optB88-vdW run on double perovskite Ba2MgWO6 (space group Fm-3m), ε_biax = +0.8% in the (001) plane finished: calculated band-gap energy = 2.72 eV
PBEsol run on TaNi3Cu3Ga (space group Pmmm), ε_[100] = -2.4%, uniaxial finished: largest Ga–ligand distance in the first coordination shell = 2.632 Å
PBE run on ordered Mg0.5Zn0.5F2 (space group P-42_1m), ε_biax = +2% in the (001) plane finished: calculated band-gap energy = 4.60 eV
PBE run on CoTe2, nanosheet, in-plane strain: +2%, biaxial finished: N(E) within ~0.2 eV of E_F = 0.846 states/eV per atom, elastic strain energy = 6.288 meV atom⁻¹, mean normal membrane stress (tension positive) = 1.178 N/m
SCAN run on RuIr (space group P-6m2), ε_biax = -0.5% in the (10-10) plane finished: N(E) within ~0.2 eV of E_F = 0.775 states/eV per atom, mean Fermi speed = 6.095 10⁵ m/s
PBE run on PtNi3 (space group Pmmm) finished: ΔE_f = -0.04 eV per atom
PBE+U run on GdCo9Si4 (space group I4/mcm) finished: maximum local spin moment = 6.930 μ_B
HSE06@PBE run on GeBiSb3Te7 (space group P3m1), ε_biax = +2% in the (0001) plane (remark: doubtful: the step to a band edge, which was taken from another method's bands, may not hold here) finished: calculated smallest valence-to-conduction band gap at the same k-point = 0.257 eV